Formula	Space group	Case	Method	Remark	Result	measured
gallium monoxide	Immm	Cd dopant on a Ga site, 1-in-18 replacement	r2SCAN	-	lattice constant a 3.338 angstrom; lattice parameter b 3.954 angstrom; c 8.277 angstrom; ⟨d$_{NN}$⟩ (dopant site, 4-fold coordination) 2.267 angstrom; relative change in volume per atom 2.068 %	-
BaAu2AgGa	I-4m2	neutral Au vacancy, 25-atom cell, from the pure elements	r2SCAN+SOC	doubtful: it includes the strain energy of another functional's geometry	formation energy 0.71 eV	-
(100)-oriented RuIr$_{4}$ surface	I4/m	film 6.0 angstroms in thickness	PBEsol	-	E$_{vac}$ − E$_{F}$ 5.17 eV	-
Ba$_{3}$Sr$_{3}$Ca$_{8}$	P$\bar{1}$	neutral vacant Ca site (next to 2 Ba, 6 Ca and 4 Sr), 28-atom simulation cell	r2SCAN+rVV10	-	average DOS within approximately ±0.4 eV of the Fermi level 1.278 states/eV per atom	-
Cs$_{2}$NbCl$_{4}$I$_{2}$	I4/mmm	-	r2SCAN	-	V/N 35.9 Å3/atom	-
RhPdAs	-	(10-10) film, about 11 Å thick (on the ordered crystal's own axes)	PBEsol	-	lattice constant a 3.663 angstrom; lattice parameter b 6.424 angstrom; ⟨d$_{NN}$⟩ 2.435 angstrom; thickness d from the bottommost to the topmost atom 9.607 angstrom	-
(110)-oriented WRu$_{3}$CoSi$_{5}$ surface	P4mm	film 6.2 angstroms in thickness	HISS	doubtful: the k-mesh, or the interpolation on it, may be too coarse	E$_{vac}$ − E$_{F}$ 4.91 eV	-
(11$\bar{2}$0)-oriented TaAlN$_{2}$ surface	P3m1	film 4.7 angstroms in thickness	TASK	-	E$_{vac}$ − E$_{CBM}$ 2.33 eV	-
PdAuBi6	R-3	-	PET-OMAD-S (machine-learned potential)	-	V/N 27.6 Å3/atom	-
ZnIn2SSe3	P1	Sb substituting for Se (site 2 of 3), 1 in 15	r2SCAN	-	lattice constant a 5.722 angstrom; lattice parameter b 5.709 angstrom; c 6.955 angstrom; ⟨d$_{NN}$⟩ (dopant site, 3-fold coordination) 2.735 angstrom; relative change in volume per atom 1.197 %	-
Nb$_{2}$Sn$_{3}$S$_{7}$Se$_{3}$	Cm	two-dimensional structure, 2 monolayers	rVV10	doubtful	E$_{vac}$ − E$_{CBM}$ 5.64 eV	-
LaPdGa$_{2}$Si	Imm2	-	v2-sregTM	-	calculated E$_{g}$ 0.00 eV	-
W2Mo3S6Se4	Cm	neutral Mo vacancy (site 1 of 3), 30-atom cell	PBEsol	-	calculated largest gap near E$_{F}$ 0.376 eV; calculated gap between the highest occupied and lowest unoccupied levels 0.045 eV	-
(10$\bar{1}$0)-oriented Zr$_{3}$Pt$_{2}$AuAl$_{3}$ surface	P$\bar{6}$2m	film 5.9 angstroms in thickness	r2SCAN	-	⟨d$_{NN}$⟩ 2.619 angstrom; distance between the top and bottom atomic planes of the slab 4.576 angstrom; separation of the closest pair of atoms 2.506 angstrom	-
In$_{5}$GaPSb$_{5}$	Cm	neutral vacant Sb site (site 2 of 5), 36-atom cell, μ$_{i}$ = μ$_{i}$(pure element)	optB88-vdW	doubtful: it includes the strain energy of another functional's geometry	formation energy 1.40 eV	-
(010)-oriented TaVWSi$_{6}$ surface	Fmm2	film 11.9 angstroms in thickness	PET-MAD-S 1.6 (machine-learned potential)	-	E$_{surf}$ 2.03 J/m^2	-
CrAuF6	R-3	Mn substituting for Cr, 1 in 4	PBEsol	-	net magnetic moment of the simulation cell (spin only) 5 Bohr magnetons; highest spin moment of any atom 2.505 Bohr magnetons	-
(100)-oriented IrPt$_{3}$ surface	P4/nmm	film 8.2 angstroms in thickness	PBEsol	-	E$_{vac}$ − E$_{F}$ 5.39 eV	-
La8PtAu2	C2/m	-	HSE12s	-	calculated E$_{g}$ 0.00 eV	-
InTe	Fm-3m	Zr substituting for In, 1 in 16	r2SCAN	-	ΔE$_{sub}$ -1.08 eV	-
NbMoCo$_{4}$	R$\bar{3}$m	-	HSE12s	-	average DOS within approximately ±0.4 eV of the Fermi level 0.436 states/eV per atom; spin polarization near the Fermi level 12.94 %; highest spin moment of any atom 2.284 Bohr magnetons	-
SnGe$_{2}$Si$_{9}$	Cm	Ga dopant on a Sn site, 1-in-4 replacement	MACE-MPA-0 (machine-learned potential)	-	ΔE$_{sub}$ -0.25 eV	-
cubic NpPd$_{3}$	-	-	SOGGA	-	average DOS within approximately ±0.4 eV of the Fermi level 1.846 states/eV per atom; highest spin moment of any atom 3.340 Bohr magnetons	ordered moment 2 μB (for Np, 4.2 K)
Au$_{5}$Ag$_{4}$In$_{2}$	Pbam	neutral Au antisite on the In site, 44-atom simulation cell	LDA	-	average DOS within approximately ±0.4 eV of the Fermi level 0.286 states/eV per atom	-
Sc6Te5BrS6	Imm2	middle pair	r2SCAN	-	lattice constant a 10.43 angstrom; lattice parameter b 11.86 angstrom; c 15.15 angstrom; d$_{min}$(Br–Br) 3.738 angstrom	-
sodium hexachloropalladate(IV)	R$\bar{3}$	two-dimensional structure, 4 monolayers	rVV10	-	ionization potential 7.80 eV	-
AuCu$_{3}$Sn$_{2}$Bi$_{2}$	P3m1	-	PET-OMat-S (machine-learned potential)	-	lowest ω$_{opt}$(Γ) (< 0 if imaginary) 44.99 1/cm	-
K$_{2}$Te$_{5}$	C2/m	neutral vacant Te site (4-fold site), 28-atom simulation cell	r2SCAN	-	average outward breathing displacement of the defect's nearest neighbours -0.127 angstrom; largest displacement magnitude among host-lattice atoms 0.301 angstrom	-
CsCOF3	P21/c	-	HSE06	doubtful: two programs disagree under PBEsol	lattice constant a 6.051 angstrom; lattice parameter b 7.912 angstrom; c 9.610 angstrom	-
(100)-oriented ordered CdSe$_{0.5}$Te$_{0.5}$ surface	P4/nmm	film 4.2 angstroms in thickness	HSE06	doubtful: this k-mesh is coarse for a metal	ionization potential 5.19 eV	-
Ni$_{3}$AsS	Pmc2$_{1}$	-	r2SCAN	-	E$_{f}$ -0.33 eV/atom	-
cubic zirconium vanadate	Pa$\bar{3}$	Hf dopant on a vanadium site, 1-in-8 replacement	HSE06	-	calculated largest gap near E$_{F}$ 3.223 eV; calculated gap between the highest occupied and lowest unoccupied levels 0.640 eV; net magnetic moment of the simulation cell (spin only) 1 Bohr magnetons; highest spin moment of any atom 0.293 Bohr magnetons	undoped ZrV2O7 (Pa-3): optical gap 2.05 eV (ceramic, 298 K, UV-vis absorption)